Calculated properties

compound & symmetry & system & functional & remark & result \\
\hline
Ta8Co2AlGa & P422 & -2% biaxial strain in the (001) plane & mBEEF & - & D(E) averaged from about 0.4 eV below to about 0.4 eV above E_F 0.769 states/eV per atom \\
NiSi2 & Pnnm, no. 58 & - & vdW-DF-C09 & - & D(E) averaged from about 0.4 eV below to about 0.4 eV above E_F 0.320 states/eV per atom \\
Ta3ReS6Se2 & Imm2 & +3% biaxial strain in the (010) plane & rVV10 & - & D(E) averaged from about 0.4 eV below to about 0.4 eV above E_F 0.422 states/eV per atom; strain energy per atom 24.34 meV per atom; ⟨σ_∥⟩ (tension positive) 6.161 GPa \\
Al6Ir5 & Immm, no. 71 & - & TM & - & D(E) averaged from about 0.4 eV below to about 0.4 eV above E_F 0.260 states/eV per atom \\
Ni9FeHf2 & P4/mmm, no. 123 & - & SOGGA & - & D(E) averaged from about 0.4 eV below to about 0.4 eV above E_F 0.541 states/eV per atom; spin polarization around the Fermi energy -23.80 %; largest local spin magnetic moment μ_spin 3.045 μB \\
Cu4Ge2Se3S3 & Pm & - & LDA & - & D(E) averaged from about 0.4 eV below to about 0.4 eV above E_F 0.614 states/eV per atom \\
RuIr3Se8 & R-3, no. 148 & - & MS0 & - & D(E) averaged from about 0.4 eV below to about 0.4 eV above E_F 0.637 states/eV per atom \\
Cr2Sr4C & I41/amd, no. 141 & - & r2SCAN & not the ground state & D(E) averaged from about 0.4 eV below to about 0.4 eV above E_F 0.767 states/eV per atom; spin polarization around the Fermi energy 0.18 %; largest local spin magnetic moment μ_spin 4.345 μB \\
Mg2Ba & C2/c, no. 15 & - & HSE06 & - & D(E) averaged from about 0.4 eV below to about 0.4 eV above E_F 0.765 states/eV per atom \\
Sb3AsBi12 & R3m & - & LDA & doubtful & D(E) averaged from about 0.4 eV below to about 0.4 eV above E_F 0.207 states/eV per atom \\
VSeS & Pm, no. 6 & ISPIN = 1 & r2SCAN+D3(BJ) & - & D(E) averaged from about 0.4 eV below to about 0.4 eV above E_F 0.674 states/eV per atom \\
AlGa2Co3 & I4/mmm, no. 139 & ordered I4/mmm structure with 56% unlike-atom pairs & MS-B86bl & - & D(E) averaged from about 0.4 eV below to about 0.4 eV above E_F 0.555 states/eV per atom \\
ordered WTe1.75S0.25 & Pm, no. 6 & - & HSE06+D3(BJ) & - & D(E) averaged from about 0.4 eV below to about 0.4 eV above E_F 0.140 states/eV per atom \\
Cu4CdCaO6 & Pmm2, no. 25 & - & r2SCAN+D3(BJ) & - & D(E) averaged from about 0.4 eV below to about 0.4 eV above E_F 0.286 states/eV per atom \\
Al3Co2Cu & I4/mmm, no. 139 & shear strain of +6.75% between the [100] and [001] directions & HSE06 & - & D(E) averaged from about 0.4 eV below to about 0.4 eV above E_F 0.307 states/eV per atom; strain energy per atom 22.61 meV per atom; shear stress τ 9.178 GPa \\
ZnMn3C2 & P63/mmc, no. 194 & FM ordering & HSE06 & - & D(E) averaged from about 0.4 eV below to about 0.4 eV above E_F 0.277 states/eV per atom; spin polarization around the Fermi energy 7.82 %; largest local spin magnetic moment μ_spin 3.118 μB \\
Nb2V2PdIn & Cmm2 & - & PBEsol & - & D(E) averaged from about 0.4 eV below to about 0.4 eV above E_F 0.828 states/eV per atom \\
NiCuNaSe2 & Cm, no. 8 & - & PBEsol & - & D(E) averaged from about 0.4 eV below to about 0.4 eV above E_F 0.753 states/eV per atom \\
MoWB4 & R-3m & R-3m order with 0% unlike pairs & GAM & - & D(E) averaged from about 0.4 eV below to about 0.4 eV above E_F 0.271 states/eV per atom; energy relative to the R-3m ordering with 14% unlike pairs 1.354 meV per atom \\
Rh2UGe2 & I4/mmm, no. 139 & - & PBEsol+SOC & - & D(E) averaged from about 0.4 eV below to about 0.4 eV above E_F 1.372 states/eV per atom; largest local spin magnetic moment μ_spin 1.586 μB; magnitude of the largest atomic orbital magnetic moment 2.647 μB \\
VMo2TaSe8 & P3m1 & - & r2SCAN+rVV10 & doubtful: the average over energy may be far from the value at the Fermi level itself, and can even change the other way & D(E) averaged from about 0.4 eV below to about 0.4 eV above E_F 0.199 states/eV per atom \\
Pt2V2Se7Te & P3m1, no. 156 & ISPIN = 1 & LDA & - & D(E) averaged from about 0.4 eV below to about 0.4 eV above E_F 0.582 states/eV per atom \\
Rh2MnMg & R-3m, no. 166 & - & PBEsol & - & D(E) averaged from about 0.4 eV below to about 0.4 eV above E_F 0.674 states/eV per atom; G_VRH 75.22 GPa; Young's modulus (Voigt–Reuss–Hill average) 196.1 GPa; C11 290.9 GPa; C12 115.2 GPa; C13 92.86 GPa \\
InSb4Te7 & P-3m1, no. 164 & biaxially strained by +0.8% in the (0001) plane & rev-vdW-DF2 & - & D(E) averaged from about 0.4 eV below to about 0.4 eV above E_F 0.281 states/eV per atom; strain energy per atom 0.799 meV per atom; ⟨σ_∥⟩ (tension positive) 0.414 GPa \\
In2Sn2Te5 & P-3m1, no. 164 & ordered P-3m1 structure with 29% unlike-atom pairs & HSE06 & - & D(E) averaged from about 0.4 eV below to about 0.4 eV above E_F 0.190 states/eV per atom \\
Al4Co8Nb3Hf & Pm-3m, no. 221 & - & PBEsol & - & D(E) averaged from about 0.4 eV below to about 0.4 eV above E_F 0.557 states/eV per atom; spin polarization around the Fermi energy 22.40 %; largest local spin magnetic moment μ_spin 0.887 μB \\
Cr3La2Si & P63/mmc, no. 194 & - & r2SCAN & - & D(E) averaged from about 0.4 eV below to about 0.4 eV above E_F 1.081 states/eV per atom \\
GaRuMn2 & P4/mmm, no. 123 & at 8 GPa & PBEsol & - & D(E) averaged from about 0.4 eV below to about 0.4 eV above E_F 0.732 states/eV per atom; largest local spin magnetic moment μ_spin 2.682 μB \\
FeBiO4 & I41/a & at 1.5 GPa & r2SCAN & - & D(E) averaged from about 0.4 eV below to about 0.4 eV above E_F 0.246 states/eV per atom; spin polarization around the Fermi energy 60.92 %; largest local spin magnetic moment μ_spin 2.710 μB \\
MoAs & Cmcm, no. 63 & same cell size and shape as NbAs & PBEsol & - & D(E) averaged from about 0.4 eV below to about 0.4 eV above E_F 0.787 states/eV per atom; G_VRH 48.07 GPa; Young's modulus (Voigt–Reuss–Hill average) 128.8 GPa; ν_H 0.340; polycrystalline longitudinal elastic wave velocity v_l 4.844 km/s; transverse sound velocity v_t of the polycrystalline aggregate 2.383 km/s \\
Mo3HfSe2Te6 & P3m1, no. 156 & - & rev-vdW-DF2 & - & D(E) averaged from about 0.4 eV below to about 0.4 eV above E_F 0.282 states/eV per atom \\
IrAlO4 & Pmmn & - & TM & - & D(E) averaged from about 0.4 eV below to about 0.4 eV above E_F 0.336 states/eV per atom \\